Simulation summary

With HSE06 ΔSCF on r2SCAN+rVV10 geometries, we obtain for a surface Zn atom (bonded to 4 O; 2.5 Å below the adsorbate-free surface's top heavy atom) beside the adsorbed product of the step O-H* + AlMe3 → O-AlMe2* + CH4 on amorphous InGaZnO4 with 6.9 OH per nm² (coverage 0.86 per nm²) (remark: its lab check passed, but had no case like this; one small patch, and a learned potential made the glass; the surface is metastable, as it has a lower form; the product may have lower forms) a XPS chemical shift of Zn 2p3/2 from the substrate component of 0.17 eV.
With HSE06 ΔSCF on r2SCAN+rVV10 geometries, we obtain for a surface Zn atom (bonded to 3 O, and to N of the adsorbate; level with the adsorbate-free surface's top heavy atom; Zn-O 1.91 to 2.01 Å, Zn-adsorbate N 2.04 Å) beside the adsorbed product of the step Hf(NMe2)4 → Hf(NMe2)3* + NMe2* on bare wurtzite ZnO(10-10) surface (adsorbed at a surface density of 0.75 × 10¹⁴ per cm²) (remark: its lab check passed, but had no case like this; the product may have lower forms) a XPS chemical shift of Zn 2p3/2 from the substrate component of -0.03 eV.